Computed values

Calculations on one impact of a neutral 5 eV F atom on bare TiN(100) (incident along the normal, aimed at a point 0.1 Å from the highest Ti atom, on a line that passes 0.10 Å from Ti 0.2 Å below the top and 0.10 Å from N 2.2 Å below the top, slab at 0 K, at the moment of the greatest force on the projectile) with RPBE on r²SCAN geometries (remark: not checked against measurements; one trajectory, not a mean) yield a potential energy change ΔE_pot from the resting slab and far-off projectile of 4.60 eV.
Calculations on the reaction CH3* → CH2* + H* on Si-terminated NiSi2(111) precovered with 5.2 CH3 per nm² (simulation cell of 1.15 nm² in the surface plane) with harmonic transition-state theory on optB88-vdW//rev-vdW-DF2 (remark: the same calculation in rev-vdW-DF2 missed its lab check on clean surfaces' barriers) yield a log₁₀ of the forward rate constant k_f (s⁻¹) at 200 °C of -4.4, a log₁₀ of the forward rate constant k_f (s⁻¹) at 300 °C of -1.4, a log₁₀ of the forward rate constant k_f (s⁻¹) at 400 °C of 0.6 and a 300 °C reverse rate constant per site at unit coverages, log10(k/s⁻¹) of 5.7.